DFT results

We ran DFT (r2SCAN) on Ra₂La(CO₃)₃F (space group P2₁/m, #11) and found that its average QTAIM atomic volume of Ra is 27.0 Å^3, its average QTAIM atomic volume of La is 17.8 Å^3, its average QTAIM atomic volume of C is 3.3 Å^3, its average QTAIM atomic volume of O is 14.7 Å^3 and its average QTAIM atomic volume of F is 15.1 Å^3.

We ran r2SCAN+SOC on Pb₃CdF₈ (space group Pm3̄m, #221) and found that its SO split-off energy is 0.010 eV, its hole-band spin splitting is 0.00 meV, its linear-in-k valence-band spin-splitting parameter is 0.00 eV Å, its SOC-induced conduction-band spin splitting is 0.00 meV and its conduction band spin splitting parameter αc is 0.00 eV Å.

When Rb3Ti2Cl9 (space group Cmc21) is calculated with r2SCAN+U+rVV10, the effective mass of holes in the b direction is 5.0 mₑ, the hole mass along the a-axis is 18 mₑ and the effective hole mass along the crystallographic c axis is 34 mₑ.

We ran DFT (r2SCAN) on BaMg₂Au₂Ga₂ (space group R3̄m, #166) and found that its elastic stiffness constant C11 is 115 GPa, its elastic stiffness constant C12 is 48.0 GPa, its elastic stiffness constant C13 is 41.7 GPa, its elastic stiffness constant C33 is 62.2 GPa, its elastic stiffness constant C44 is 16.4 GPa and its elastic stiffness constant C14 is 0.2 GPa.

We ran r2SCAN+U on Rb3ZnNi2F9 (space group P-3m1) and found that its TN is 61 K, its T_ord (mean field) is 121 K, its paramagnetic Curie temperature θp is -133 K, its total magnon bandwidth W_mag is 30 meV, its largest spin-wave velocity is 11 km s⁻¹ and its smallest spin wave velocity is 6.5 km s⁻¹.

We ran r2SCAN+U+rVV10 on NiS₂O₆F₂ (space group P3̄, #147) and found that its average QTAIM atomic volume of Ni is 8.6 Å^3, its average QTAIM atomic volume of S is 3.6 Å^3, its average QTAIM atomic volume of O is 14.7 Å^3 and its average QTAIM atomic volume of F is 14.6 Å^3.

We ran DFT (r2SCAN) on Zr₂V₃Ni (space group R3̄m, #166) (remark: metallic, and in good metals electrons carry most of the heat) and found that its B/G ratio is 2.77, its longitudinal acoustic velocity is 5.38 km s⁻¹, its shear wave velocity is 2.66 km s⁻¹, its average elastic wave velocity vm is 2.98 km s⁻¹, its Debye temperature (ΘD) is 353 K and its minimum phonon thermal conductivity is 0.94 W/(m K).

When Mn₂Co₂Pd₂GaAl (space group P4̄m2, #115) is calculated with DFT (r2SCAN), the shear modulus is 76.7 GPa, the E is 198 GPa, the Poisson's ratio is 0.29, the density is 8.43 g/cm^3, the bulk modulus −V(∂P/∂V) is 159 GPa and the universal anisotropy is 1.1.